Simulation summary

Compound & Symmetry & Case & Theory & Remark & Result \\
\hline
Cu3Au-type PtNi$_3$(311) surface & - & 6.5 Å film & WC & doubtful & net magnetic moment 0.65 μB per atom \\
Tl2HfSe3 & P21/m & (010) surface, 4.0 Å film & DFT-HSE06 & - & surface energy 0.21 J/m² \\